Calculated properties

Compound	Space group	System	Theory	Remark	Result
B2PN	-	ultrathin sheet, strained -3% along both in-plane axes	GFN1-xTB (tight binding)	-	E(ε) − E(0) 57.01 meV atom⁻¹; average in-plane stress σ2D (+ tensile, − compressive) -9.143 N/m
TiV4Si3	I4/mcm	+2.4% biaxial strain in the (001) plane, other dimensions held	PBE	-	E(ε) − E(0) 20.42 meV atom⁻¹; avg. in-plane stress (+ = tension) 9.882 GPa
TiPtSi	No. 62	+1% (001) biaxial strain	MACE-MPA-0 (machine-learned potential)	-	E(ε) − E(0) 2.655 meV atom⁻¹; avg. in-plane stress (+ = tension) 2.764 GPa
Ta2O5	No. 65	[001] axis strained uniaxially by -1.6%	PBE	-	E(ε) − E(0) 8.359 meV atom⁻¹; σ (uniaxial, tension positive) -11.61 GPa
WGeSi	No. 107	-1.5% (001) biaxial strain	PET-MAD-S 1.6 (machine-learned potential)	-	E(ε) − E(0) 8.427 meV atom⁻¹; avg. in-plane stress (+ = tension) -6.590 GPa
TaMnB4	No. 160	+1% (0001) biaxial strain	MACE-MPA-0 (machine-learned potential)	-	E(ε) − E(0) 3.119 meV atom⁻¹; avg. in-plane stress (+ = tension) 5.615 GPa
Ba2TiTaO6	No. 123	-1% (110) biaxial strain	PBEsol	doubtful	E(ε) − E(0) 3.299 meV atom⁻¹
ZnSiN2	No. 160	+0.5% (0001) biaxial strain	MACE-MPA-0 (machine-learned potential)	-	E(ε) − E(0) 0.617 meV atom⁻¹; avg. in-plane stress (+ = tension) 1.812 GPa